Simulation summary

CaLa2Mg3 in P4/mmm by DFT (r2SCAN) -> reflectance at 450 nm 56 %, reflectance at 550 nm 59 %, reflectance at 633 nm 61 %, reflectance at 650 nm 60 %